Calculated properties

Crystal & Case & Theory & Shortest bond length Al-Ni [Å] & Longest bond length Al-Ni [Å] & Shortest bond length Al-Al [Å] & Longest bond length Al-Al [Å] & Bond length Al-S (to the adsorbate) [Å] \\
\hline
clean NiAl(110) & surface Al atom (bonded to 6 Ni and 4 Al, and to S of the adsorbate; level with the adsorbate-free surface's top heavy atom; one of 2 alike) beside adsorbed atomic S, coverage 1.08 × 10¹⁴ cm⁻² & r²SCAN+rVV10 & 2.46 & 2.59 & 2.89 & 2.95 & 2.43 \\